r2SCAN meta-GGA predicts that helium in an interstitial position in B33 AlZr has a binding energy of a single interstitial He atom of -2.29 eV, a change in cell volume induced by one extra helium atom of 4.4 Å^3 and a ΔM_tot of the cell on adding one He atom of 0.00 μB.
VASP (PBEsol) predicts that GaAs (dopant: Zn, doping density: 10^18/cm³, growth: 400 °C at anion share 0.5) (remark: an upper limit) has a decimal logarithm of the compensation charge density in cm⁻³ of 12.
r2SCAN meta-GGA predicts that Ca₂Ni₂Al intermetallic [C2/c] has a density of 3.83 g/cm3, a cohesive energy of 3.70 eV per atom and a DOS(E_F) of 0.45 per eV per atom.
VASP (PBE, rigid bands) predicts that H|Si2|Br at +0.18% strain with 21×10¹² electrons per cm² has a band gap change due to the Stark effect of -42 meV, a gate bias (V_G) of 2.69 V and a CET of 1.66 nm.
VASP (PBEsol with hybrid band edges) predicts that SnS with a SnSe content of 50% and sodium doping of 10^19.6 cm⁻³, for a growth temperature of 650 °C and an anion share of 1 has a log10 of the hole concentration in cm⁻³ of 19.81, a decimal logarithm of the compensation charge density in cm⁻³ of 15.03, a log₁₀ of the solute saturation concentration in cm⁻³ of 20.42 and a dopant supersaturation of -0.315 eV.
VASP (PBEsol with hybrid band edges) predicts that a crystal of CuGaSe₂ grown at anion share 1, copper share 1 and a temperature of 490 °C, with beryllium doping of 10^19.23 per cm³ (remark: in holes, at the solubility limit) has a log10 of the maximum achievable doping in cm⁻³ of 16.93.
r²SCAN+rVV10 gives NbNa₃I₂F₆ [P3̄] a heat of formation of -2.72 eV per atom.
r²SCAN+rVV10 predicts that Re3Se4Br [P21/c] has a density of 7.97 g/cm3, a signed distance to the hull of all other phases (positive above) of -33 meV atom⁻¹ and a cohesive energy of 5.04 eV per atom.
r²SCAN+rVV10 predicts that Au2ScGaO4 [P2/m] has a heat of formation of -1.88 eV per atom.
r2SCAN meta-GGA gives Ho₂LuNi₂ intermetallic [C2/m] a density of 9.65 g/cm3, a signed distance to the hull of all other phases (positive above) of 8 meV atom⁻¹ and a DOS(E_F) of 0.69 per eV per atom.
r2SCAN meta-GGA gives CePd2Ga3 [P6/mmm] (remark: the magnetic order is undecided) a max. atomic moment of 0.90 μB, a saturation magnetisation μ_0M_s of 0.00 T, a modulus of the electron spin polarization P(E_F) of 0.0 % and an energy change from FM to the most stable non-FM ordering of -2 meV per magnetic atom.
PBE hop and exchange barriers with kinetic Monte Carlo predicts that Cu on Pd(100) (substrate temperature 300 K, deposition rate 0.01 ML/s) has a fraction of atoms intermixed into the seed by exchange of 0.0 %.
r2SCAN meta-GGA gives CaCsPO₄ [P6₃] a heat of formation of -2.80 eV per atom.
r²SCAN+rVV10 predicts that BH₂ [I4₁] has a density of 1.00 g/cm3 and a cohesive energy of 3.55 eV per atom.
r²SCAN+rVV10 predicts that K₂BeH₄ (potassium beryllium hydride) [P2₁/m] has a calculated bandgap of 5.01 eV.
DD-r²SCANH with spin-orbit coupling gives BiBaO₂Cl [Cmcm] a bandgap difference (lowest direct − fundamental, DD-r2SCANH) of 0.03 eV.